Task: estimate the rev-vdW-DF2 result for NH2 on F-capped TiN(111), one full F layer on the next layer's N sites (non-dissociative adsorption, θ = 1.08 nm⁻²) (remark: an idealized termination; a bond of the surface opens).
Answer: min. d(N–Ti), adsorbate N to surface Ti 2.16 Å